DFT results

amorphous InGaZnO4 cooled from the melt at 270 K/ps, O atom (neighbours Ga at 1.88 Å (which has 4 O), Zn at 1.98 Å (3 O), Zn at 2.04 Å (4 O), In at 2.37 Å (5 O); 3.19 Å from the defect) at an O vacancy (charge +1; the missing O was bonded to 1 In and 2 Zn; nearest metals Zn at 1.9 Å, Zn at 2.0 Å, In at 2.7 Å, Ga at 3.6 Å and Zn at 3.6 Å) | HSE06 on r2SCAN geometries (remark: not checked against measurements; a learned potential made the glass; this form is never the stable one in HSE06) | ¹⁷O a_iso: -51.2 MHz | smallest-magnitude principal component of the oxygen-17 hyperfine interaction: -42.0 MHz | ¹⁷O hyperfine tensor eigenvalue of second-largest magnitude: -42.2 MHz | largest-magnitude ¹⁷O A-tensor principal component: -69.3 MHz